With r²SCAN, we obtain for Y4O4S3 (Amm2) an rms displacement of Y along the a axis at 298 K of 0.071 Å, an rms displacement u_rms of Y along [010] at T = 298 K of 0.066 Å, an Y c-axis RMS displacement at 298 K of 0.075 Å, an rms displacement of O along the a axis at 298 K of 0.072 Å, an rms displacement u_rms of O along [010] at T = 298 K of 0.070 Å and an O c-axis RMS displacement at 298 K of 0.088 Å.
With r²SCAN, we obtain for monoclinic MnRhTiSe₄ (manganese rhodium titanium selenide) (Cm, #8) (calculated at 600 K) a percentage ratio of third-order to harmonic forces under classical thermal sampling of 30, a % of heat-carrying phonon scattering from 4ph processes of 8 and a Wigner coherence term as a percentage of total κL of 27.